Computed values

| Crystal | Symmetry | Functional | Result |
|---|---|---|---|
| Fr2CuCrSe4 | Fddd, no. 70 | r2SCAN+rVV10 | cell volume per atom 32.2 Å^3/atom |
| Ca2Au3Al4Si | P-4m2 | r²SCAN | calcium electric field gradient (V_zz) 1.55 ×10²¹ V/m²; asymmetry parameter η of the Ca EFG tensor 0.40; magnitude of C_Q(Ca) 1.53 MHz; highest NQR transition frequency for Ca 0.323 MHz; silicon electric field gradient (V_zz) -4.05 ×10²¹ V/m²; asymmetry parameter η of the Si EFG tensor 0.00 |